SnZrBa₂Se₆ (space group P4/mmm); MACE-MPA-0 (machine-learned potential); heat of formation: -1.2 eV/atom
TiHfB₂ (space group R-3m); PET-OMAD-S (machine-learned potential); heat of formation: -0.4 eV/atom
Sn₃Ag₅Pd₄ (space group P3m1); PBE (remark: doubtful: it includes the strain energy of another functional's geometry); heat of formation: -0.2 eV/atom
WSiC₂ (space group P3m1); MS2 (remark: doubtful: it includes the strain energy of another functional's geometry); heat of formation: 0.3 eV/atom
NbTi₂TaSi₈ (space group Amm2); LDA (remark: doubtful: it includes the strain energy of another functional's geometry); heat of formation: -0.5 eV/atom
MnPdOSe (space group Cm); PBEsol (remark: doubtful: it includes the strain energy of another functional's geometry); heat of formation: -0.6 eV/atom
Sr3CoAlO6 (space group R-3c); PBE+U; heat of formation: -2.8 eV/atom
MgK₂SiO₄ (space group F-43m); PBE; heat of formation: -2.4 eV/atom
HfZrBa₂O₆ (space group P4/mmm); PBE (remark: doubtful: it includes the strain energy of another functional's geometry); heat of formation: -3.4 eV/atom
FeB₃C (space group P2₁/c); PBE; heat of formation: 0.1 eV/atom
InBa₂SbTe₅ (space group Cmc2₁); PBEsol; heat of formation: -0.9 eV/atom
Sn₄In₂CuAu (space group P-3m1); PET-OMat-S (machine-learned potential); heat of formation: 0.0 eV/atom
NiCoRu₂Si₈ (space group P2/m); LDA (remark: doubtful: it includes the strain energy of another functional's geometry); heat of formation: -0.4 eV/atom
La₂MgO₄ (space group I4/mmm); WC (remark: doubtful: it includes the strain energy of another functional's geometry); heat of formation: -3.2 eV/atom
h-BN (space group P63/mmc); rev-vdW-DF2; heat of formation: -1.4 eV/atom; vs experiment: formation enthalpy -254.4 kJ/mol (hexagonal, 298 K)
Sc₂InN₃ (space group P-3m1); PBE; heat of formation: -1.1 eV/atom